Calculated properties

A neutral Pd vacancy (next to 2 Ni and 10 Pd) in Pd7Ni [Fm-3m] (32-atom cell, Ni-rich) was studied in r²SCAN (remark: doubtful: the cells may be in different spin or electronic states, so their differences needn't come from the stated change), where its energy of formation equals 0.9 eV.
Within vdW-DF-cx, the (11-20) TaNbN2 surface [P-6m2] (5.9 Å thick film) is found to have an E_vac − E_F of 4.0 eV.
the (100) CaCu2Zn2 surface [I4/mmm] (4.1 Å thick film) was studied in BLYP, where its N(E) within ~0.2 eV of E_F equals 0.395 states/eV per atom.
Y substituting for Mo in scheelite-type SrMoO4 [I41/a] (12.5% Y) was studied in HISS (remark: doubtful), where its calculated maximum gap around the Fermi energy equals 2.541 eV.
A neutral Nb-on-Ta antisite (14-fold site) in Ta2NbW4 [Cm] (28-atom simulation cell, with respect to the elemental phases) was studied in PET-OMAD-S (machine-learned potential), where its energy of formation equals 0.0 eV.
the (110) La5Cu4Zn surface [P4/mmm] (5.1 Å thick film) was studied in r²SCAN, where its N(E) within ~0.2 eV of E_F equals 1.188 states/eV per atom.
A F-for-O substitution in Cs2KIrO6 [Fm-3m] (1 of 24 replaced) was studied in SevenNet-l3i5 (machine-learned potential), where its substitution energy equals -4.2 eV.
Mo substituting for W (site 1 of 3) in TaW3S5Se3 [P3m1] (1 in 9) was studied in r²SCAN, where its N(E) within ~0.4 eV of E_F equals 0.181 states/eV per atom.
FeSi2 [P4/mmm] was studied in GGA-PBEsol, where its E_f equals -0.5 eV per atom. As measured, it has a formation enthalpy of -77.8 kJ/mol (tetragonal).
Within HSE, the (110) Y5Ir4In surface [P4/mmm] (4.7 Å thick film) is found to have a calculated band gap of 0.0 eV.
Within r2SCAN+rVV10, the (001) FeGeO3 clinopyroxene surface [C2/c] (5.0 Å thick film) is found to have a conduction band minimum below the vacuum level of 4.0 eV.
A Bi-for-Cu substitution in Cu6MnO8 [I4/mmm] (1 of 12 replaced) was studied in r²SCAN (remark: doubtful: the cells may be in different spin or electronic states, so their differences needn't come from the stated change), where its spin polarization P close to the Fermi level equals 23.77 % and its total spin moment per cell equals 13.94 μ_B.
Within r²SCAN, Pb substituting for Sb in Sc4CuC2Sb [P-6m2] (1 in 4) (remark: doubtful: the cells may differ in a second way, such as a distortion that only some of them made, so their differences needn't come from the stated change) is found to have a substitution energy of 0.4 eV.
A Cr-for-Pt substitution (site 3 of 3) in PtS [P42/m] (1 of 16 replaced) was studied in CAM-B3LYP, where its calculated maximum gap around the Fermi energy equals 4.143 eV, its calculated electronic gap between occupied and empty levels equals 4.143 eV, its total spin moment per cell equals 4 μ_B and its highest spin moment of any atom equals 3.601 μ_B. Experimentally, PtS (tetragonal, B17, P42/mmc) has a band gap of 0.64 eV (polycrystal, thermal gap, p-type).
Within GGA-PBEsol, Ir6Zn3Al2Ga [Cmmm] is found to have an E_f of -0.5 eV per atom.
Within r²SCAN, the (001) Ba2NbO4 surface [I4/mmm] (13.2 Å thick film) is found to have a N(E) within ~0.2 eV of E_F of 0.419 states/eV per atom.
A Ga-for-Al substitution (next to 3 Mg and 6 Y) in MgYAl [P31m] (1 of 9 replaced) was studied in revTPSS, where its N(E) within ~0.4 eV of E_F equals 0.384 states/eV per atom.
Within r²SCAN, a neutral C vacancy (next to 6 Hf) in TiHf2NbC4 [R3m] (32-atom cell) is found to have a N(E) within ~0.4 eV of E_F of 0.228 states/eV per atom.
A neutral Pt-on-Hf antisite in Hf2MoPt [P4/mmm] (32-atom supercell) was studied in vdW-DF2, where its N(E) within ~0.4 eV of E_F equals 0.706 states/eV per atom.
The (311) surface of L12 FePd3 [Pm-3m] (3.5 Å film) was studied in HSE03, where its calculated band gap equals 0.0 eV. In the lab, bulk FePd3 (Pm-3m) shows a band gap of 0 eV (a metal, no gap).
FePtMn2Ni4 [Amm2] was studied in r²SCAN (remark: doubtful: it includes the strain energy of another functional's geometry), where its FePtNi6–FePtMn6 mixing energy (P-6m2 endmembers as reference) equals -298.2 meV per atom.
Within LDA+U, the (010) BaV2O6 surface [P21/c] (5.3 Å thick film) (remark: doubtful: it includes the strain energy of another functional's geometry) is found to have a specific surface energy of 0.9 J/m^2.
Sr2LuBiO6 [C2/m] was studied in r²SCAN, where its calculated maximum gap around the Fermi energy equals 2.395 eV and its calculated electronic gap between occupied and empty levels equals 2.395 eV.
Within r²SCAN, the neutral P vacancy in AsP3 [R3] (36-atom supercell) is found to have a calculated maximum gap around the Fermi energy of 0.443 eV and a calculated electronic gap between occupied and empty levels of 0.443 eV.
NiCO5 [P1] was studied in r2SCAN+rVV10 (remark: doubtful: the run may have ended in a false, metastable or unconverged electronic or spin state), where its E_f equals -0.9 eV per atom.
A neutral Mg-on-Si antisite in a sheet of MgSnSi2O6 (30-atom supercell) was studied in GGA-PBEsol, where its total spin moment per cell equals 2 μ_B and its highest spin moment of any atom equals 0.127 μ_B.
TaWMo2Se8 [Cm] was studied in r2SCAN+D3(BJ), where its N(E) within ~0.4 eV of E_F equals 0.296 states/eV per atom.
Within r2SCAN+SOC, the (100) UBN surface [Cmcm] (3.5 Å thick film) (remark: doubtful: it includes the strain energy of another functional's geometry) is found to have a specific surface energy of 2.5 J/m^2.
Within r2SCAN+SOC, Sr2Pd3CuSb4 [P-4m2] is found to have a N(E) within ~0.4 eV of E_F of 0.381 states/eV per atom.
Within DFT-LDA, a Zn-for-Al substitution (next to 4 P) in InAl3P3Sb [R3m] (1 of 12 replaced) (remark: doubtful: it includes the strain energy of another functional's geometry) is found to have a substitution energy of 0.8 eV.
A Zn-for-Sn substitution (4-fold site) in La2Cu4AlSn3 [C222] (1 of 9 replaced) was studied in optB88-vdW (remark: doubtful: it includes the strain energy of another functional's geometry), where its substitution energy equals 0.3 eV.
The (100) surface of BaAg2In2 [P4/nmm] (7.2 Å film) was studied in r²SCAN, where its N(E) within ~0.2 eV of E_F equals 0.702 states/eV per atom.